DFT results

CsRbAl2S4 (space group C2, no. 5), -3% [010] uniaxial strain, lateral dimensions fixed by N12-SX → calculated E_gap 4.66 eV
α-Rh2As by HSE12 → mean atomic volume 14.9 Å³/atom
Al3BP4 (space group Amm2) by PBEsol → formation energy -0.35 eV atom⁻¹
Ga2AlN2As (space group P3m1, no. 156), fixed Ga2AlN2P cell by HSE06 (remark: without LO-TO splitting) → highest Γ-point phonon frequency 682 cm^-1
K2HgSe (space group Fm-3m, no. 225) by SevenNet-0 (machine-learned potential) → Voigt–Reuss–Hill shear modulus 5.76 GPa, isotropic Young's modulus in the Voigt–Reuss–Hill (VRH) scheme 15.73 GPa, C11 25.18 GPa, C12 16.64 GPa, C44 7.04 GPa, Hill-averaged Poisson ratio 0.365
SrCa2As2 (space group P-3m1) by mBEEF → calculated E_gap 2.13 eV
BaSr2Mg (space group Fm-3m) by LDA+SOC → formation energy 0.02 eV atom⁻¹
Ta3Mo (space group Cmcm, no. 63), fixed V3Mo cell by r2SCAN → electronic DOS in a window of about ±0.2 eV centered on the Fermi energy 0.738 states/eV per atom